First-principles data

Calculations on the reaction HfCp(OMe)3 → Hf(C5H5)(OMe)2* + OMe* (HfCp(OMe)3 = (cyclopentadienyl)trimethoxohafnium) on bare C54-TiSi2(001) (1.57 nm² cell) with r²SCAN+rVV10 (remark: not checked against measurements; other bonds change too; the slab has a lower form) yield a reaction energy (from the separated reactants to the adsorbed products) of -3.44 eV.

Calculations on the reaction [C6H6N]* + HfCl4 → Cl* + [C6H6N]HfCl3 at a full inhibitor layer of aniline (bound by aniline + OH* → C6H6N* + H2O; 3.3 per nm²), less one molecule per cell, on hydroxylated hexagonal La2O3(0001) (10.0 OH/nm²) (A = 1.20 nm² per cell) with r²SCAN+rVV10 (remark: not checked against measurements; the slab has a lower form; the surface has many forms, and lower ones may exist) yield a reaction energy (from the separated reactants to the separated products) of -0.43 eV.

With optB88-vdW//r²SCAN+rVV10, we obtain for the reaction Ru(EtCp)2 → C14H17Ru* + H* (by C-H scission; Ru(EtCp)2 = bis(ethylcyclopentadienyl)ruthenium) at a full inhibitor layer of aniline (bound by aniline + OH* → C6H6N* + H2O; 2.7 per nm²) on amorphous MoO3 with 4.1 × 10¹⁴ OH/cm² (model of Mo native oxide) (A = 1.46 nm² per cell) (remark: not checked against measurements; one patch of a glass that a learned potential made) a reaction energy (from the separated reactants to the adsorbed products) of -0.71 eV.

With RPBE//r²SCAN+rVV10, we obtain for the reaction HfCp(NMe2)3 → Hf(C5H5)(NMe2)2* + NMe2* (HfCp(NMe2)3 = (cyclopentadienyl)tris(dimethylamido)hafnium) on clean Cu(100) (A = 1.01 nm² per cell) (remark: not checked against measurements) a reaction energy (from the separated reactants to the adsorbed products, with the surface annealed) of 1.70 eV.

With optB88-vdW//r²SCAN+rVV10, we obtain for the reaction C2H5S2* → C2H4 + HS* + S* at a full inhibitor layer of 1,2-ethanedithiol (bound by ethanedithiol → C2H5S2* + ½ H2; 3.4 per nm²) on TiN(100) (clean surface) (A = 1.78 nm² per cell) (remark: r2SCAN+rVV10 missed its lab check on layers' densities and losses; other bonds change too; the products may lie far above their lowest places; the reference surface relaxed to a lower form) a reaction energy (to the adsorbed products) of 0.37 eV.

Calculations on the reaction RuO4 → RuO3* + O* (opening one of the surface's Si-Si bonds, with one of its O inserted into a bond of the surface) on Si(100)-(2×1), with one Cl on each dimer atom (1.18 nm² cell) with rev-vdW-DF2//r²SCAN+rVV10 (remark: not checked against measurements; a structure isn't fully relaxed; the product isn't quite the equation's) yield a reaction energy (from the separated reactants to the adsorbed products) of -3.48 eV.

With r²SCAN+rVV10, we obtain for the reaction RuO3(OH)* + H2 → RuHO2(OH)2* on disordered RuO2 layer on Ru(0001), with 3.8 OH per nm² (a model of ruthenium's native oxide), carrying the product of O-H* + RuO4 → O-RuO3(OH)* (A = 1.57 nm² per cell) (remark: not checked against measurements; its electronic state is in doubt; one patch of a glass that a learned potential made; the reference surface relaxed to a lower form; the surface rearranged as it relaxed) a reaction energy (from the separated reactants to the adsorbed products) of -0.43 eV.

With HSE06-D3(BJ)//r²SCAN+rVV10, we obtain for the reaction Cl* + Hf(MeCp)2Me(OMe) → Me* + Hf(MeCp)2Cl(OMe) (Hf(MeCp)2Me(OMe) = methoxo(methyl)bis(methylcyclopentadienyl)hafnium) on (101) surface of α-cristobalite SiO2 with an areal chlorine density of 4.9 nm⁻² (A = 1.63 nm² per cell) (remark: not checked against measurements) a reaction energy (from the separated reactants to the adsorbed products) of -1.94 eV, a reaction energy (from the separated reactants to the separated products) of -1.28 eV and a desorption energy of the gaseous product of 0.65 eV.

With r²SCAN+rVV10, we obtain for the reaction CCTBA → C12H9Co2O6* + H* (by C-H scission; CCTBA = dicobalt hexacarbonyl tert-butylacetylene) at a full inhibitor layer of aniline (bound by aniline → C6H6N* + ½ H2; 1.9 per nm²) on clean Ru(0001) (A = 1.57 nm² per cell) (remark: not checked against measurements; other bonds change too; the inhibitors move aside, over an unknown barrier) a reaction energy (from the separated reactants to the adsorbed products) of -4.86 eV.

Calculations on the reaction HfCp(NMe2)3 → C11H22HfN3* + H* (by C-H scission; HfCp(NMe2)3 = (cyclopentadienyl)tris(dimethylamido)hafnium) on bare NiAl(110) (0.92 nm² cell) with rev-vdW-DF2//r²SCAN+rVV10 (remark: not checked against measurements) yield a reaction energy (from the separated reactants to the adsorbed products, with the surface annealed) of -0.82 eV.

Calculations on the reaction C2H5S2* + H* → ethanedithiol at a full inhibitor layer of 1,2-ethanedithiol (bound by ethanedithiol + NH2* → C2H5S2* + NH3; 3.4 per nm²) on non-crystalline Si3N4 with 4.3 surface NH2 and 4.3 surface NH per square nanometer (A = 1.16 nm² per cell) with rev-vdW-DF2//r²SCAN+rVV10 (remark: r2SCAN+rVV10 missed its lab check on layers' densities and losses; its edge-sharing tetrahedra may be unusually reactive; one patch of a glass that a learned potential made; the adsorbed product is no minimum; the reference surface relaxed to a lower form; the slab has a lower form) yield a reaction energy (to the adsorbed products) of 2.75 eV and a desorption energy of the gaseous product of 0.53 eV.

Calculations on the reaction Ru(tmm)(CO)3 → Ru(tmm)(CO)2* + CO* (Ru(tmm)(CO)3 = tricarbonyl(trimethylenemethane)ruthenium) on bare W-terminated (0001) surface of WC (A = 0.88 nm² per cell) with rev-vdW-DF2//r²SCAN+rVV10 (remark: not checked against measurements) yield a reaction energy (from the separated reactants to the adsorbed products) of -5.56 eV.

With optB88-vdW//r²SCAN+rVV10, we obtain for the reaction InCp → In* + C5H5* (InCp = (cyclopentadienyl)indium) on amorphous HfO2 film surface with an areal OH density of 6.7/nm² (A = 1.19 nm² per cell) (remark: not checked against measurements; one patch of a glass that a learned potential made) a reaction energy (from the separated reactants to the adsorbed products) of -0.40 eV.

With r²SCAN+rVV10, we obtain for the reaction MoCl5 → MoCl4* + Cl* at a full inhibitor layer of trimethoxy(propyl)silane (bound by Si(nPr)(OMe)3 + H* → SiC5H13O2* + CH4O; 1.6 per nm²) on amorphous Ta2O5 film surface with an areal OH density of 4.7/nm² (A = 1.27 nm² per cell) (remark: not checked against measurements; in the adsorbed product the ligand only bridges to the surface; one patch of a glass that a learned potential made; the slab has a lower form) a reaction energy (from the separated reactants to the adsorbed products) of -1.19 eV.

Calculations on the reaction O-[C6H11]* + HfCl4 → O-HfCl3* + [C6H11]Cl at a full inhibitor layer of 3-hexyne (bound by hexyne + H* → C6H11*; 2.7 per nm²) on amorphous WO3 with 4.1 OH/nm² (model of the native oxide on W) (A = 1.46 nm² per cell) with r²SCAN+rVV10 (remark: not checked against measurements; one patch of a glass that a learned potential made) yield a reaction energy (from the separated reactants to the adsorbed products) of -0.07 eV.

With optB88-vdW//r²SCAN+rVV10, we obtain for the reaction Ge-H* + MoOCl4 → Ge-MoOCl3* + HCl on Si0.5Ge0.5(100) with Si–Ge dimers each carrying OH on the Si and H on the Ge, the OH alternating sides along the row (A = 1.22 nm² per cell) (remark: not checked against measurements; one random arrangement of the alloy) a reaction energy (from the separated reactants to the adsorbed products) of -1.07 eV, a reaction energy (from the separated reactants to the separated products) of -1.02 eV and a desorption energy of the gaseous product of 0.06 eV.

With r²SCAN+rVV10, we obtain for the reaction Ge-H* + PH2(tBu) → Ge-tBu* + PH3 (PH2(tBu) = (tert-butyl)phosphine) on Ge(100)-(2×1), with one H on each dimer atom (1.28 nm² cell) (remark: not checked against measurements) a reaction energy (from the separated reactants to the separated products) of -0.33 eV.

Calculations on the reaction [C8H17S]* + MoCl5 → Cl* + [C8H17S]MoCl4 at a full inhibitor layer of 1-octanethiol (bound by OctSH → C8H17S* + ½ H2; 6.1 per nm²) on bare W(110) (1.48 nm² cell) with optB88-vdW//r²SCAN+rVV10 (remark: not checked against measurements; other bonds change too) yield a reaction energy (from the separated reactants to the adsorbed products) of 1.41 eV.

Calculations on the reaction Ru(EtCp)2 → C14H17Ru* + H* (by C-H scission; Ru(EtCp)2 = bis(ethylcyclopentadienyl)ruthenium) at a full inhibitor layer of trimethoxy(propyl)silane (bound by Si(nPr)(OMe)3 → SiC6H15O3* + ½ H2; 1.4 per nm²) on bare Co(0001) (1.47 nm² cell) with optB88-vdW//r²SCAN+rVV10 (remark: not checked against measurements; the inhibitors move aside, over an unknown barrier) yield a reaction energy (from the separated reactants to the adsorbed products) of -0.86 eV.

With optB88-vdW//r²SCAN+rVV10, we obtain for the reaction O-H* + Ru(dmbd)(CO)3 → O-Ru(CO)3(dmbd·H)* (Ru(dmbd)(CO)3 = tricarbonyl(2,3-dimethylbutadiene)ruthenium) on 4H-SiC(0001), with one OH on each top Si atom (0.98 nm² cell) (remark: not checked against measurements; on the hexagonally stacked one of this polytype's two terraces) a reaction energy (from the separated reactants to the adsorbed products) of 0.56 eV.

Calculations on the reaction O-[C3H9Si]* + Hf(NMe2)4 → O-Hf(NMe2)3* + [C3H9Si]NMe2 (Hf(NMe2)4 = tetrakis(dimethylamido)hafnium) at a full inhibitor layer of (dimethylamino)trimethylsilane (bound by SiMe3(NMe2) + H* → SiC3H9* + C2H7N; 2.3 per nm²), less one molecule per cell, on hydroxylated rutile SnO2(110), with 4.7 terminal OH and 4.7 bridging OH per nm² (1.29 nm² cell) with HSE06-D3(BJ)//r²SCAN+rVV10 (remark: not checked against measurements; other bonds change too; sensitive to the slab's thickness) yield a reaction energy (from the separated reactants to the adsorbed products) of -1.19 eV and a reaction energy (from the separated reactants to the separated products) of -0.70 eV.

With optB88-vdW//r²SCAN+rVV10, we obtain for the reaction MoO2Cl2 → MoO2Cl* + Cl* at a full inhibitor layer of aniline (bound by aniline + OH* → C6H6N* + H2O; 3.6 per nm²) on wz-CoO(0001) with 5.7 bridging OH nm⁻², as a model of the native oxide on cobalt (A = 1.40 nm² per cell) (remark: not checked against measurements; this method nearly closes the oxide's gap) a reaction energy (from the separated reactants to the adsorbed products) of -1.89 eV.

With rev-vdW-DF2//r²SCAN+rVV10, we obtain for the reaction MoF6 → MoF4* + F* + F* at a full inhibitor layer of butanal (bound by butanal → C4H7O* + ½ H2; 5.9 per nm²), less one molecule per cell, on bare Mo(110) (1.54 nm² cell) (remark: not checked against measurements; the inhibitors move aside, over an unknown barrier) a reaction energy (from the separated reactants to the adsorbed products) of -2.15 eV.

Calculations on the reaction MoO2Cl2 → MoO2Cl* + Cl* at a full inhibitor layer of butylphosphonic acid (bound by BuPO3H2 → PC4H10O3* + ½ H2; 4.8 per nm²) on bare Pt(111) (1.67 nm² cell) with rev-vdW-DF2//r²SCAN+rVV10 (remark: not checked against measurements) yield a reaction energy (from the separated reactants to the adsorbed products) of 0.27 eV.

With rev-vdW-DF2//r²SCAN+rVV10, we obtain for the reaction MoO2Br* + H2 → MoHO2* + HBr on (0001) face of AlN with NH2 on three quarters of the surface aluminum atoms and NH3 on the remainder, after MoO2Br2 converts one N-H* site to N-MoO2Br* with loss of HBr (A = 1.00 nm² per cell) (remark: not checked against measurements; the adsorbed by-product has given its proton to another atom; the polar slab has an unscreened field; the precursor's own reaction is doubtful) a reaction energy (from the separated reactants to the adsorbed products) of 1.05 eV and a desorption energy of the gaseous product of 0.39 eV.